Computed values

Pd6NiAu (space group P4/mmm), no spin | mBEEF (remark: doubtful: it includes the strain energy of another functional's geometry) | energy relative to the ferromagnetic start: 410.7 meV per Ni atom
orthorhombic Ni5 Si1 (space group Pmmn), NM calculation | MS-PBEl (remark: doubtful: it includes the strain energy of another functional's geometry) | energy relative to the ferromagnetic start: 8.36 meV per Ni atom
trigonal F6 Ni1 Sn2 (space group P3̄), NM calculation | r²SCAN (remark: doubtful: it includes the strain energy of another functional's geometry) | energy relative to the ferromagnetic start: 2088 meV per Ni atom
hexagonal CsNiF₃, NM calculation | SCAN0 (remark: doubtful: it includes the strain energy of another functional's geometry) | energy relative to the ferromagnetic start: 4355 meV per Ni atom
orthorhombic Ni4 Pd5 (space group Immm), NM calculation | rMS-RPBEl (remark: doubtful: it includes the strain energy of another functional's geometry) | energy relative to the ferromagnetic start: 206.9 meV per Ni atom
Sr2NiO2Br2 (space group I4/mmm), spins alternating (101) planes | r2SCAN+D3(BJ) (remark: doubtful: it includes the strain energy of another functional's geometry) | energy relative to the ferromagnetic start: -6.06 meV per Ni atom
tetragonal Au1 Ni5 Pt4 (space group P4/mmm), NM calculation | optB86b-vdW (remark: doubtful: it includes the strain energy of another functional's geometry) | energy relative to the ferromagnetic start: 21.89 meV per Ni atom
L12 PtNi₃ (space group Pm3̄m), AFM stacking of FM (111) layers | HSE (remark: doubtful: it includes the strain energy of another functional's geometry) | energy relative to the ferromagnetic start: 71.99 meV per Ni atom
orthorhombic Ge1 Ni5 (space group Cmme), NM calculation | optPBE-vdW (remark: doubtful: it includes the strain energy of another functional's geometry) | energy relative to the ferromagnetic start: 2.66 meV per Ni atom
tetragonal Na3 Ni1 O2 (space group P4₂/mnm), NM calculation | mBEEF (remark: doubtful: it includes the strain energy of another functional's geometry) | energy relative to the ferromagnetic start: 707.1 meV per Ni atom
orthorhombic Ag1 Ni1 (space group Pmma), NM calculation | HSE (remark: doubtful: it includes the strain energy of another functional's geometry) | energy relative to the ferromagnetic start: 469.1 meV per Ni atom
Rb2LiNiF6 (space group Fm-3m), spins alternating (111) planes | AM05 (remark: doubtful: it includes the strain energy of another functional's geometry) | energy relative to the ferromagnetic start: 14.11 meV per Ni atom
orthorhombic Ag5 Ni3 Pt1 (space group Imm2), NM calculation | r²SCAN (remark: doubtful: it includes the strain energy of another functional's geometry) | energy relative to the ferromagnetic start: 61.18 meV per Ni atom
rhombohedral Ni2 O6 Sn1 Zr1 (space group R3), NM calculation | r²SCAN | energy relative to the ferromagnetic start: 1234 meV per Ni atom
tetragonal Ni1 Pt5 (space group P4/mmm), AFM stacking of FM (110) layers | HSE (remark: doubtful: it includes the strain energy of another functional's geometry) | energy relative to the ferromagnetic start: 198.1 meV per Ni atom
tetragonal Ag2 Ge1 Ni1 Se4 (space group I4̄), AFM stacking of FM (001) layers | r²SCAN (remark: doubtful: it includes the strain energy of another functional's geometry) | energy relative to the ferromagnetic start: 5.27 meV per Ni atom
hexagonal Ge1 Ni6 Pt1 (space group P6̄m2), NM calculation | rMS-RPBEl (remark: doubtful: it includes the strain energy of another functional's geometry) | energy relative to the ferromagnetic start: 12.97 meV per Ni atom
monoclinic Ni3 Pd1 (space group C2/m), NM calculation | HISS (remark: doubtful: it includes the strain energy of another functional's geometry) | energy relative to the ferromagnetic start: 805.5 meV per Ni atom
cubic Cd1 Cs1 F6 Ni1 Rb1 (space group F4̄3m), NM calculation | DFT-LDA (remark: doubtful: it includes the strain energy of another functional's geometry) | energy relative to the ferromagnetic start: 759.1 meV per Ni atom
LaNi2S4 (space group I41/a), no spin | GGA-PBEsol (remark: doubtful: the cells may differ in a second way, such as a distortion that only some of them made, so their differences needn't come from the stated change) | energy relative to the ferromagnetic start: 10.87 meV per Ni atom
Pt4NiAg (space group P4/mmm), spins alternating (100) planes | BEEF-vdW (remark: doubtful: it includes the strain energy of another functional's geometry) | energy relative to the ferromagnetic start: 41.88 meV per Ni atom
orthorhombic Cs1 Ni1 O2 (space group Cmcm), NM calculation | SCAN (remark: doubtful: it includes the strain energy of another functional's geometry) | energy relative to the ferromagnetic start: 180.9 meV per Ni atom
tetragonal Ca2 Ni1 O4 (space group I4/mmm), NM calculation | mBEEF (remark: doubtful: it includes the strain energy of another functional's geometry) | energy relative to the ferromagnetic start: 9.04 meV per Ni atom